First-principles data

| compound | symmetry | case | functional | remark | formation energy ΔEf with the Fermi level at the center of the bandgap [eV] | defect charge state q (EF at midgap) [e] | defect formation energy of the +2 charge state for EF at the valence band edge [eV] | defect formation energy of the 0 charge state for EF at the valence band edge [eV] | defect formation energy of the -1 charge state for EF at the valence band edge [eV] |
|---|---|---|---|---|---|---|---|---|---|
| zinc-blende CdS | F-43m | Au on Cd's site, with the pure elements as reservoirs | HSE06 | not checked against measurements | 2.71 | -1 | 2.19 | 2.85 | 3.77 |